La2OScZr [P4/mmm, tetragonal]
functional: r2SCAN
net magnetization: 0.00 μB/atom

AgTeO4 [P-1]
functional: r2SCAN
net magnetization: 0.00 μB/atom

BH2MnO6P [P3121, trigonal]
functional: r2SCAN+U
net magnetization: 0.00 μB/atom

Br6KMnPu [P-31c, trigonal]
functional: r2SCAN+U+rVV10
net magnetization: 0.00 μB/atom

Fe5Si4Y2 [Fmmm, orthorhombic]
functional: r2SCAN
net magnetization: 0.23 μB/atom

B4NpO12Sc3 [R3, rhombohedral]
functional: r2SCAN+U
net magnetization: 0.20 μB/atom

C10H12CuN8S2 [P21/c, monoclinic]
functional: r2SCAN+rVV10
net magnetization: 0.03 μB/atom

K5V3F14 [Cccm]
functional: r2SCAN+U
net magnetization: 0.00 μB/atom
experiment: K5V3F14 (phase not stated): saturation moment per atom 0.0977 μB (extrapolated to 0 K)